With r2SCAN+rVV10, we obtain for a (111) superlattice of rock-salt MgO and ZnO (1 and 1 cation planes in turn, stress-free) (remark: not checked against measurements) an energy relative to 0.5 rock-salt MgO + 0.5 wurtzite ZnO of 73.5 meV per formula unit.